DFT results

Compound & Case & Functional & Result \\
\hline
pair of neutral Cl and Ir atoms in vacuum & lowest electronic state found, positive when Ir carries the partial positive charge & scalar-relativistic r²SCAN & dipole moment (1.3 Å apart) 0.76 D; dipole moment (1.4 Å apart) 0.72 D; dipole moment (1.5 Å apart) 0.65 D; dipole moment (1.6 Å apart) 0.63 D; dipole moment (1.8 Å apart) 0.90 D; dipole moment (2 Å apart) 1.96 D \\
gaseous SiF3(OPh) & name: trifluoro(phenoxy)silane & ωB97M-V without VV10//ωB97X-D3(BJ) & dipole moment 2.18 D \\
gaseous Ti(NMe2)3(OH) & - & PBE0-D3(BJ) & dipole moment 1.07 D; HOMO energy -5.94 eV; calculated HOMO-LUMO gap 5.53 eV; zero-point energy 675.5 kJ/mol; standard entropy at 298 K 562 J/(mol K); harmonic wavenumber of the strongest infrared band 2970 cm-1 \\
an isolated pair of neutral F and Ba atoms & lowest electronic state found, positive if the Ba end is positive & scalar-relativistic r²SCAN & dipole moment (1.8 Å apart) 0.43 D \\
gaseous GeH2(AsH3) & - & PBE0-D3(BJ) & dipole moment 3.13 D; HOMO energy -6.26 eV; calculated HOMO-LUMO gap 5.08 eV; zero-point energy 98.8 kJ/mol; standard entropy at 298 K 315 J/(mol K); harmonic wavenumber of the strongest infrared band 1883 cm-1 \\
pair of neutral Sr and Ag atoms in vacuum & lowest electronic state found, positive when Ag carries the partial positive charge & scalar-relativistic r²SCAN & dipole moment (0.7 Å apart) -5.31 D; dipole moment (0.8 Å apart) -4.58 D; dipole moment (0.9 Å apart) -4.72 D; dipole moment (1 Å apart) -5.19 D; dipole moment (1.1 Å apart) -5.68 D; dipole moment (1.2 Å apart) -6.08 D \\
gaseous Zr(C12H26N2O2)(OiPr)2 (C12H26N2O2 has SMILES CN(CCN(C)CC(C)(C)[O-])CC(C)(C)[O-]) & from the crystal with space group P-1, 2 formula units per primitive cell, hypothetical packing copied from the Ti analogue & rev-vdW-DF2 & dipole moment 3.67 D; mean Zr-O bond length 2.013 Å; mean Zr-N bond length 2.484 Å \\
pair of neutral Ni and Te atoms in vacuum & lowest electronic state found, positive when Te carries the partial positive charge & scalar-relativistic r²SCAN & dipole moment (0.3 Å apart) -1.57 D; dipole moment (0.35 Å apart) 1.49 D; dipole moment (0.4 Å apart) 0.86 D; dipole moment (0.45 Å apart) -1.07 D; dipole moment (0.5 Å apart) -0.93 D; dipole moment (0.6 Å apart) -1.60 D \\
an isolated pair of neutral Ti and Co atoms & lowest electronic state found, positive if the Co end is positive & scalar-relativistic r²SCAN & dipole moment (1.1 Å apart) -3.07 D; dipole moment (1.2 Å apart) -1.44 D; dipole moment (1.3 Å apart) -1.71 D; dipole moment (1.4 Å apart) -1.84 D; dipole moment (1.5 Å apart) -1.94 D; dipole moment (1.6 Å apart) -2.00 D \\
gaseous Rh(CH2CHCH2)2(CH3) & - & ωB97X-D3(BJ) & dipole moment 0.27 D \\
gaseous TaF4(OiPr) & - & PBE0-D3(BJ) & dipole moment 4.93 D; HOMO energy -9.78 eV; calculated HOMO-LUMO gap 8.33 eV; zero-point energy 281.2 kJ/mol; standard entropy at 298 K 475 J/(mol K); harmonic wavenumber of the strongest infrared band 1169 cm-1 \\
pair of neutral Fe and Y atoms in vacuum & lowest electronic state found, positive when Y carries the partial positive charge & scalar-relativistic r²SCAN & dipole moment (0.25 Å apart) 5.84 D; dipole moment (0.3 Å apart) 3.03 D; dipole moment (0.35 Å apart) 2.84 D; dipole moment (0.4 Å apart) 2.44 D; dipole moment (0.45 Å apart) 1.59 D; dipole moment (0.5 Å apart) 0.05 D \\